DFT results

We ran DFT (r2SCAN) on the TiNbFe4 (10-10) surface (P-3m1, No. 164) (12.1 Å film) (remark: doubtful: it includes the strain energy of another functional's geometry) and found that its surface energy per unit area is 2.50 J m-2.
When YPtPdIn (F-43m, No. 216) is calculated with DFT (LDA), the density of states within about 0.2 eV of the Fermi energy is 0.481 states/eV per atom and the mean carrier speed at the Fermi energy is 7.055 10⁵ m/s.
When the (100) surface of In6GaBi2 (C2/m) (9.2 Å film) is calculated with hybrid DFT (HSE06), the density of states within about 0.2 eV of the Fermi energy is 0.438 states/eV per atom.
We ran DFT (r2SCAN) on Ga_Sc in Sc6TeO12 (R-3, No. 148) (1 in 12) and found that its energy of substitution is 5.06 eV.
When a neutral Al vacancy (site 2 of 3) in CuAl5 (P-3m1) (24-atom cell) is calculated with DFT (r2SCAN), the density of states within about 0.4 eV of the Fermi energy is 0.341 states/eV per atom.
When La3Fe2B2N3 (I4/mmm, No. 139) is calculated with r2SCAN+rVV10, the magnetic moment is 0.29 μ_B/atom.
When ordered Al0.75Ga0.25Te0.5Se0.5 (Cm, No. 8) is calculated with LC-ωPBE, the computed band-gap energy is 6.00 eV.
When SrCa2Te3 (P-3m1) is calculated with HSE12s+SOC, the computed lowest direct band-gap energy E_dir is 3.141 eV and the directionally averaged hole effective mass (harmonic mean) is 0.311 m₀.
When V_S^{0} in Zr4C2SbS (P-6m2, No. 187) (32-atom cell, from the pure elements) is calculated with mBEEF (remark: doubtful: it includes the strain energy of another functional's geometry), the formation enthalpy is 4.20 eV.
We ran AM05 on Ta_V in L12 VRh3 (1 in 8) and found that its density of states within about 0.4 eV of the Fermi energy is 0.742 states/eV per atom.
When the CaLa2Pd2 (101) surface (P4/mbm, No. 127) (12.7 Å film) is calculated with HISS, the density of states within about 0.2 eV of the Fermi energy is 0.705 states/eV per atom.
When Cu_Se^{0} in Sr2Cu2SSeF2 (P4mm, No. 99) (32-atom cell) is calculated with SOGGA (remark: doubtful), the net spin magnetic moment per cell is 1 Bohr magnetons.
We ran PBEsol+SOC on Hf_In in AgInSiSe4 (I-4, No. 82) (1 in 5) and found that its net spin magnetic moment per cell is 0.915 Bohr magnetons, its largest atomic spin magnetic moment is 0.416 Bohr magnetons and its maximum absolute m_orb over all atomic sites is 0.109 Bohr magnetons.
We ran DFT (r2SCAN) on Mn_Cu in AuCu3 (P6_3/mmc, No. 194) (1 in 18) and found that its energy of substitution is -0.29 eV.
When the Ti4AlSiN2 (11-20) surface (P-6m2, No. 187) (7.4 Å film) is calculated with DFT (PBEsol), the surface energy per unit area is 2.44 J m-2.
When Mg_In in LaNi2In (Pmma, No. 51) (1 in 8) is calculated with AM05, the density of states within about 0.4 eV of the Fermi energy is 0.693 states/eV per atom.
When the Mg3PdAl3Ge2 (10-10) surface (P-62m, No. 189) (11.7 Å film) is calculated with MS-PBEl (remark: doubtful: it includes the strain energy of another functional's geometry), the surface energy per unit area is 0.90 J m-2.
We ran optPBE-vdW on Hf2CoNi6 (C2/m, No. 12) and found that its density of states within about 0.2 eV of the Fermi energy is 1.011 states/eV per atom, its spin polarization ratio near the Fermi energy is -11.75 % and its largest atomic spin magnetic moment is 0.331 Bohr magnetons.
When the V2HfMoO8 (100) surface (Cmm2, No. 35) (9.8 Å film) is calculated with hybrid DFT (HSE06), the largest atomic spin magnetic moment is 1.520 Bohr magnetons.
When CdIn2SeTe3 (P1) is calculated with B1WC, the computed largest eigenvalue gap in the neighborhood of the Fermi level is 1.689 eV and the computed electronic gap between occupied and empty levels is 1.689 eV.
We ran r2SCAN+rVV10 on the Ni3Sn2 (10-11) surface (R-3m, No. 166) (4.4 Å film) and found that its density of states within about 0.2 eV of the Fermi energy is 1.039 states/eV per atom.
When Cl_O in Fr2NiO2 (I4/mmm, No. 139) (1 in 10) is calculated with hybrid DFT (HSE06) (remark: doubtful), the computed largest eigenvalue gap in the neighborhood of the Fermi level is 2.544 eV.
We ran DFT (r2SCAN) on the HfCoNiGa (110) surface (F-43m, No. 216) (6.3 Å film) and found that its avg. NN distance rNN is 2.534 angstrom, its height difference between the highest and lowest nuclei in the film is 4.356 angstrom and its closest atom–atom distance is 2.480 angstrom.
We ran SevenNet-l3i5 (machine-learned potential) on Fe_Mn (14-fold site) in ThMn12 (I4/mmm, No. 139) (1 in 24) and found that its energy of substitution is 0.02 eV.